First-principles data

Compound; Space group; Case; Theory; Remark; Result; measured
monoclinic HfWO5; Pm; (001) in-plane biaxial strain of -1%; r²SCAN; doubtful; reciprocal of the direction-averaged inverse hole effective mass 2.623 m0; -
tetragonal MgSc2SiN4; I-42m; -; r²SCAN; -; "reciprocal of the direction-averaged inverse hole effective mass 2.820 m0; Voigt–Reuss–Hill shear modulus 58.76 GPa; VRH Young's modulus 157.0 GPa; c11 216.9 GPa; c12 123.9 GPa"; -
rhombohedral MnTiF6 (manganese hexafluorotitanate); R-3; -; r²SCAN; doubtful; reciprocal of the direction-averaged inverse hole effective mass 1.929 m0; -
trigonal Rb2AgCoCl6; P-3m1; -; r²SCAN; doubtful; reciprocal of the direction-averaged inverse hole effective mass 3.370 m0; -
tetragonal RbGaHf2O6; P4/mmm; (110) in-plane biaxial strain of +4.5%; r²SCAN; doubtful; reciprocal of the direction-averaged inverse hole effective mass 1.993 m0; -
rhombohedral ScB6As7; R3; -; r²SCAN; -; "reciprocal of the direction-averaged inverse hole effective mass 0.364 m0; Voigt–Reuss–Hill shear modulus 58.72 GPa; VRH Young's modulus 150.1 GPa; c11 183.3 GPa; c12 66.39 GPa"; -
rhombohedral KInC2O6; R-3; -; PBEsol+D3(BJ); doubtful; reciprocal of the direction-averaged inverse hole effective mass 3.617 m0; -
orthorhombic C6H2Br2N2O; P212121; -; BLYP+D3(BJ); doubtful; reciprocal of the direction-averaged inverse hole effective mass 6.364 m0; -
monoclinic C14H8S2; P21/c; at a pressure of 8 GPa; r2SCAN+D3(BJ); -; reciprocal of the direction-averaged inverse hole effective mass 1.216 m0; -
monoclinic MgAg2SiS2TeSe; Cc; -; r²SCAN; -; "reciprocal of the direction-averaged inverse hole effective mass 0.722 m0; 50th-percentile optical transition energy 4.556 eV"; -
titanite-type CaGe2O5; C2/c; (100) in-plane biaxial strain of -2.4%; r²SCAN; -; "reciprocal of the direction-averaged inverse hole effective mass 2.478 m0; energy relative to the unstrained structure 15.64 meV atom⁻¹; mean biaxial stress (tension positive) -8.984 GPa"; -
Mg2LaTaO6; R-3; +2% uniaxial strain along [11-20]; r²SCAN; doubtful; reciprocal of the direction-averaged inverse hole effective mass 2.640 m0; -
orthorhombic CaSnN2; Pmmn; -; r²SCAN; -; "reciprocal of the direction-averaged inverse hole effective mass 0.747 m0; Voigt–Reuss–Hill shear modulus 51.49 GPa; VRH Young's modulus 132.7 GPa; Poisson's ratio (Voigt–Reuss–Hill average) 0.288; longitudinal acoustic velocity (polycrystalline average) 5.848 km s⁻¹"; -
rhombohedral Pb2Zn3Se3Te2; R3m; at a pressure of 1 GPa; SOGGA; -; reciprocal of the direction-averaged inverse hole effective mass 0.416 m0; -
rhombohedral ordered AlP0.2Sb0.8; R3m; (0001) in-plane biaxial strain of +1.5%; r2SCAN+rVV10; -; reciprocal of the direction-averaged inverse hole effective mass 0.222 m0; -
La2Te2S; R-3m; +3% biaxial strain in the (0001) plane; TASK; -; reciprocal of the direction-averaged inverse hole effective mass 1.597 m0; -
Ba2SrTa2O8; R-3m; -; mBJ; doubtful; reciprocal of the direction-averaged inverse hole effective mass 3.432 m0; -
trigonal YAuTe2; P-3m1; -; r²SCAN; doubtful: the gap is so narrow that the bands may be inverted; reciprocal of the direction-averaged inverse hole effective mass 0.191 m0; -
trigonal NaAlSe2; P-3m1; -; LDA; -; "reciprocal of the direction-averaged inverse hole effective mass 0.512 m0; Voigt–Reuss–Hill shear modulus 33.44 GPa; VRH Young's modulus 83.39 GPa; c11 119.7 GPa; c12 39.46 GPa"; -
CaAl2ZrO6; P4/mmm; -; AM05; -; reciprocal of the direction-averaged inverse hole effective mass 0.768 m0; -
monoclinic C14H18Au2Cl4N2; C2/m; (001) in-plane biaxial strain of +0.75%; r2SCAN+D3(BJ); doubtful; reciprocal of the direction-averaged inverse hole effective mass 1.529 m0; -
MoO3-II; P21/m; +3% shear strain between [100] and [010]; vdW-DF-C09; -; "reciprocal of the direction-averaged inverse hole effective mass 1.628 m0; energy relative to the unstrained structure 2.376 meV atom⁻¹; shear stress τ 2.083 GPa"; -
monoclinic AgBi2S3Cl; P21/m; (001) in-plane biaxial strain of +1%; rSCAN; doubtful; reciprocal of the direction-averaged inverse hole effective mass 0.627 m0; -
monoclinic Li3VO4 (lithium orthovanadate); P2/c; uniaxial strain ∥ [010]: -2%; GGA-PBEsol; -; "reciprocal of the direction-averaged inverse hole effective mass 1.391 m0; energy relative to the unstrained structure 2.128 meV atom⁻¹; uniaxial stress (+ tensile, − compressive) -3.693 GPa"; -
CaZrSeO6; P312; -0.8% biaxial strain in the (11-20) plane; HSE06; doubtful; reciprocal of the direction-averaged inverse hole effective mass 6.013 m0; -
B3 magnesium selenide; -; -; mBEEF; -; reciprocal of the direction-averaged inverse hole effective mass 0.630 m0; -
Pb2Zn3S2Se3; Imm2; -; WC; doubtful: the gap is so narrow that the bands may be inverted; reciprocal of the direction-averaged inverse hole effective mass 0.426 m0; -
Si; C2/m; +1.2% biaxial strain in the (010) plane; r²SCAN; -; "reciprocal of the direction-averaged inverse hole effective mass 0.254 m0; energy relative to the unstrained structure 3.778 meV atom⁻¹; mean biaxial stress (tension positive) 2.374 GPa"; unstrained Si (phase not stated): hole mass 0.16 m_e (lowest hole mass)
C6Cl4O2; P21/c; -1.5% biaxial strain in the (001) plane; r2SCAN+rVV10; -; reciprocal of the direction-averaged inverse hole effective mass 2.244 m0; -
monoclinic CI3F3Sn; C2/m; -; r2SCAN+D3(BJ); -; reciprocal of the direction-averaged inverse hole effective mass 1.563 m0; -
rhombohedral BaLi4P2; R-3m; -; r²SCAN; -; reciprocal of the direction-averaged inverse hole effective mass 0.531 m0; -
triclinic KGaBr6; P1; uniaxial strain ∥ [001]: -3%; LDA; doubtful; reciprocal of the direction-averaged inverse hole effective mass 2.660 m0; -